DFT results

According to r²SCAN, the (0001) surface of TiV2Ru5Ge2 (space group R-3m) has a r²SCAN adsorption energy of N of -1.52 eV.